{"formula": "BaSmPt4", "sg": "F-43m, No. 216", "case": "pair: Ba Sm", "xc": "a learned potential", "ML-potential energy change for the most favourable interchange of two atoms (ML-relaxed cells, not DFT-relaxed) [eV]": -0.94, "lowest alternative site-ordering energy with the crystal as zero, by MLIP on cells optimised with the MLIP and not DFT (smallest cells, or any cell when clearly below zero) [meV atom⁻¹]": -62}
{"formula": "K6Nb5V5O28", "sg": "Cm, No. 8", "case": "pair: Nb V", "xc": "a learned potential", "ML-potential energy change for the most favourable interchange of two atoms (ML-relaxed cells, not DFT-relaxed) [eV]": -0.22, "lowest alternative site-ordering energy with the crystal as zero, by MLIP on cells optimised with the MLIP and not DFT (smallest cells, or any cell when clearly below zero) [meV atom⁻¹]": -3}